First-principles data

titanium-doped R3m InGaZnO4 with a dopant concentration of 3.1×10²¹ cm⁻³ (25% of the zinc sites), host crystal with unmixed Ga and Zn layers at its undoped r2SCAN lattice constants, regularly spaced neutral dopants on sites with mirror symmetry only, without spin-orbit effects
functional: HSE06 on r2SCAN geometries
remark: this method missed its lab check; another form is close in energy, and other methods may prefer it
m_opt,∥c (undoped host, RBA, matched electron concentration): 1.05 m0
optical effective mass normal to c of the undoped host at the same electron density in the rigid-band approximation: 0.532 m0